A (100) film of VO2 (around 9 angstroms thick, outermost oxygen swapped out for selenium) was studied in r2SCAN, where its net moment equals 0.4 μB/atom. A (001) slab of FeCo4 (space group Immm) (18.9 Å thick) was studied in vdW-DF-cx, where its net moment equals 1.8 μB/atom. Within r2SCAN, a (11-20) slab of NiAg (space group P-6m2) (5.4 Å thick) (remark: doubtful) is found to have a net moment of 0.3 μB/atom. The (001) surface of rock-salt MnO (space group Fm-3m) (4.3 Å film) was studied in optB88-vdW (remark: not the ground state), where its net moment equals 2.5 μB/atom.